r2SCAN+rVV10 gives AlF₄NO (Cmcm) a density of 2.64 g/cm³, an energy above competing phases of 20 meV/atom and a cohesive energy of 4.58 eV/atom.

DFT-r2SCAN gives GaInP₂ (P-4m2) a density of 4.47 g/cm³, an energy above competing phases of 28 meV/atom and a cohesive energy of 3.43 eV/atom.

G0W0@PBEsol gives Ba₂Nb₃O₉ (P-3m1) (start: PBEsol) a quasiparticle weight Z at the Fermi level by G0W0 from PBEsol of 0.63, a narrowing of the bands at the Fermi level by G0W0 from PBEsol of 5 % and an occupied bandwidth by G0W0 from PBEsol of 0.48 eV.

DFT-r2SCAN predicts that CsO₆Te₂ (R-3m) (temperature: 300) has a lattice thermal conductivity along c at 300 K by the Boltzmann equation in r2SCAN of 2.52 W/(m K).

DFT-r2SCAN gives MgO (F-43m) a net moment of 0.0 μB per atom.

r2SCANh predicts that Ca₂O₆RhV (P2₁/c) has an electronic permittivity of 8.56, a lowest optical vibration at Γ of 114 cm⁻¹, a highest vibration at Γ, with the longitudinal shift of 780 cm⁻¹, a largest principal Born charge of V of 10.29 e and a largest principal refractive index of 2.96.

TASK gives Y2ZnAlSiAsO2 (R3m) a theoretical excess of the least direct gap over the band gap in TASK of 0.45 eV.

DFT-HSE06 gives Ge10Te3 (Im-3) a theoretical least direct gap of 0.79 eV and a theoretical band gap with spin-orbit coupling of 0.65 eV.